{"formula": "homogeneous gas-phase protolytic reaction between MoF6 and HCl producing MoClF5 and HF", "xc": "r²SCAN-D4//ωB97X-D3(BJ)", "remark": "the same calculation in ωB97M-V missed its lab check on transition metals' reaction enthalpies", "ΔH of reaction at 298 K [kJ/mol]": 30.9}
{"formula": "F⁻-assisted Si–O hydrolysis step in the aqueous etching of SiO2 (modeled by the Si(OSiH3)2(OH)-OSiH3 cluster)", "case": "3 further explicit waters, etchant at 1 mol/L, associative path", "xc": "ωB97M-V/C-PCM//B3LYP-D4", "remark": "this method missed its lab check", "reactant-complex free energy at 25 °C, referenced to the free reactants [kJ/mol]": 19.6, "Gibbs free energy change at 25 °C from the separated reactants to transition state 1 (Si-O bond-forming step) [kJ/mol]": 51.2, "ΔG for forming the first intermediate, an adduct, from the separate reactants at 25 °C [kJ/mol]": 46.4, "Gibbs free energy of TS2 (2 H transfers) relative to the separated reactants at 25 °C [kJ/mol]": 63.0, "ΔG(IM2) relative to isolated reactants (adduct, T = 25 °C) [kJ/mol]": 56.2, "free energy of adduct intermediate IM3 with respect to the isolated reactants at 25 °C [kJ/mol]": 59.7}
{"formula": "bare monoclinic ZrO2(-111)", "case": "ordered monolayer of the phosphonic acid C18H39O3P (R-PO(OH)2 → RPO3H* + H*, R = octadecyl, H* on a surface anion)", "xc": "rev-vdW-DF2", "remark": "this kind of calculation missed its lab check; at one density or more, a proton has passed between the heads, so the equation gives their average form; at one density or more, protons moved, so the layer isn't quite the equation's product", "surface density that minimises the energy per molecule, of the two values 2.25 and 4.51 [molecules/nm²]": 2.25}
{"formula": "α-Al2O3", "sg": "R-3c", "case": "complex of a Ga-on-Al substitution and a missing Al atom (Ga_Al–v_Al), charge -3", "xc": "r2SCAN meta-GGA", "atoms-in-molecules (AIM) charge of one oxygen atom 2.6 Å from the defect's center [e]": -1.61, "atoms-in-molecules (AIM) charge of one oxygen atom 2.7 Å from the defect's center [e]": -1.68, "atoms-in-molecules (AIM) charge of one oxygen atom 3.0 Å from the defect's center [e]": -1.52, "atoms-in-molecules (AIM) charge of one oxygen atom 3.2 Å from the defect's center [e]": -1.65, "atoms-in-molecules (AIM) charge of one oxygen atom 3.5 Å from the defect's center [e]": -1.65, "atoms-in-molecules (AIM) charge of one aluminum atom 3.8 Å from the defect's center [e]": 2.53}
{"formula": "RhSb", "sg": "Pnma", "case": "r2SCAN structure, axes b < a < c", "xc": "LAK + Boltzmann transport with a constant mean free path", "remark": "the same calculation in r2SCAN missed its lab check; the mean Hall coefficient's sign depends on the scattering that is assumed", "ordinary Hall effect (OHE) coefficient in a weak a-axis magnetic field at 295 K (negative for electrons) [×10⁻¹⁰ m³/C]": 1.20, "ordinary RH at 295 K (H ∥ b, low-field limit, negative if electron-like) [×10⁻¹⁰ m³/C]": -4.61, "295 K low-field ordinary Hall coefficient (B along c, electrons negative, holes positive) [×10⁻¹⁰ m³/C]": 0.339, "ordinary RH at 295 K (low-field limit, directional average, negative if electron-like) [×10⁻¹⁰ m³/C]": -1.02}
{"formula": "a-In-Ga-O (cation ratio In:Ga = 3:1)", "case": "O atom (bonded to 2 In and 2 Ga at 1.90 to 2.19 Å), defect-free, quenched sample 1", "xc": "r²SCAN with semicore states", "remark": "such values missed their lab check; a learned potential made the glass", "¹⁷O quadrupolar coupling constant C_Q [MHz]": 2.34}
{"formula": "free pair of neutral oxygen and palladium atoms", "case": "lowest electronic state found, relative to the separate atoms", "xc": "scalar-relativistic CCSD(T)", "remark": "not checked against measurements", "energy relative to the separated atoms at R = 0.7 Å [eV]": 219.4, "energy relative to the separated atoms at R = 0.8 Å [eV]": 125.4, "energy relative to the separated atoms at R = 0.9 Å [eV]": 73.57, "energy relative to the separated atoms at R = 1 Å [eV]": 43.15, "energy relative to the separated atoms at R = 1.1 Å [eV]": 24.56, "energy relative to the separated atoms at R = 1.2 Å [eV]": 13.07}
{"formula": "InGaZnO4", "sg": "P2/m", "case": "complex of a missing O atom and the H interstitial (v_O–H_i), Ga and Zn ordered in rows, charge +1, Cs symmetry, local vibrational mode: the 2nd highest of 3", "xc": "PBEsol at r²SCAN's lattice", "harmonic mode frequency ω (84-site supercell, Brillouin zone sampled at one point) [cm-1]": 854}
{"formula": "an isolated pair of neutral Be and Ni atoms", "case": "lowest electronic state found, relative to the separate atoms", "xc": "scalar-relativistic MP2", "remark": "not checked against measurements; far from CCSD(T), as second order isn't enough", "energy relative to the separated atoms at R = 1.6 Å [eV]": -3.587}
{"formula": "free pair of neutral ruthenium and antimony atoms", "case": "lowest electronic state found, spin-unrestricted", "xc": "scalar-relativistic r²SCAN", "excess of α over β electrons at an interatomic distance of 1.4 Å": 1, "excess of α over β electrons at an interatomic distance of 1.5 Å": 1, "excess of α over β electrons at an interatomic distance of 1.6 Å": 1, "excess of α over β electrons at an interatomic distance of 1.8 Å": 1, "excess of α over β electrons at an interatomic distance of 2 Å": 1}
{"formula": "bare (10-10) surface of wurtzite ZnO", "case": "reaction ZnCl2(CH3CN)2* + 2 H* (on O) → Zn vacancy holding 2 H + ZnCl2(CH3CN)2(g) at a top Zn atom (originally bonded to 3 O), 1.34 nm² cell", "xc": "HSE06-D3(BJ)//r²SCAN+rVV10", "remark": "not checked against measurements; a state may be metastable", "desorption energy of the volatile etch product [eV]": 3.26}
{"formula": "ZrSi2", "sg": "Cmcm", "case": "missing Si atom (v_Si)", "xc": "DFT (PBEsol)", "remark": "the same calculation in r2SCAN missed its lab check on diffusion in compounds", "Em (∥ a) [eV]": 1.20, "diffusion activation energy Q along the a axis, defect formation plus migration, stoichiometric composition at 300 °C [eV]": 2.46, "activation energy for a-axis migration, measured from the lowest-lying metastable configuration on the path [eV]": 0.73, "migration energy Em (∥ b) [eV]": 1.62, "activation energy for diffusion along b (formation + migration), stoichiometric crystal at 300 °C [eV]": 2.88, "migration barrier along c [eV]": 0.36}
{"formula": "cubic In2O3", "case": "Al interstitial (Al_i), charge +3, no free-carrier scattering, 1e20 defects/cm³", "xc": "r²SCAN + T-matrix and Boltzmann transport", "remark": "this method missed its lab check on dopants that give free carriers; the defect's scattering is probably a little low", "lattice thermal conductivity (LTC) at T = 200 K [W m⁻¹ K⁻¹]": 12.7, "lattice thermal conductivity (LTC) at T = 400 K [W m⁻¹ K⁻¹]": 7.03, "lattice thermal conductivity (LTC) at T = 600 K [W m⁻¹ K⁻¹]": 5.12}
{"formula": "*CH3F → *CH3 + *F on the Co/Si-terminated CoSi(100) facet", "xc": "harmonic transition-state theory on rev-vdW-DF2", "remark": "this method missed its lab check on barriers", "log10 kf(200 °C) in s⁻¹": 3.1, "log10 kf(300 °C) in s⁻¹": 4.5, "log10 kf(400 °C) in s⁻¹": 5.5, "common logarithm of the rate constant of the back reaction in s⁻¹ per site, at 300 °C and unit coverages": -9.9, "log10 of the reaction probability per incident gas molecule at 300 °C": -7.5}
{"formula": "gas-phase dissociative ionization e⁻ + Hf(MeCp)Me(OMe) → Hf(MeCp)Me⁺ + OCH3 + 2 e⁻", "xc": "r²SCAN-D4//ωB97X-D3(BJ)", "remark": "not checked against measurements", "0 K thermochemical threshold energy [eV]": 11.00}
{"formula": "a-In-Ga-O (cation ratio In:Ga = 2:1)", "case": "O atom (bonded to 2 In and 1 Ga; 2.47 Å from the defect) at an O vacancy holding one H (charge +1; as H on metal; the missing O was bonded to 1 In and 2 Ga; nearest metals Ga at 2.1 Å, Ga at 2.5 Å, In at 3.1 Å, Ga at 3.2 Å and Ga at 3.6 Å)", "xc": "r2SCAN meta-GGA", "remark": "not checked against measurements; a learned potential made the glass; without the cell's charged background, about 0.2 eV higher per unit of positive charge; with the core hole its sign may differ", "initial-state O 1s core-level shift (CLS) from the mean O binding energy in the defect-free film [eV]": -0.12, "O 1s binding energy shift in the initial-state approximation, relative to the same atom without the defect [eV]": 0.19}